[r2SCAN] tetragonal Cs2NaInBr2Cl4 [I4/mmm, #139]: static permittivity = 8.0
[r2SCAN] Cs2SiS3 [C2/m]: static permittivity = 7.2
[r2SCAN] orthorhombic LaScS3 [Cmcm, #63]: static permittivity = 20.6
[r2SCAN] RbKAlF5 [Pmmm], +1.5% shear strain between [010] and [100]: static permittivity = 5.1
[PBEsol] orthorhombic Be2Zn3Se4Te [Imm2, #44]: static permittivity = 9.7
[PBEsol] tetragonal Mg2PbZnSe4 [I-42m, #121]: static permittivity = 10.3
[r²SCAN+D4] tetragonal Ca2In2O5 [I-42m, #121]: static permittivity = 10.7
[PBEsol] rhombohedral RbSrCaO6I [R3, #146], pressurized to 5 GPa: static permittivity = 9.1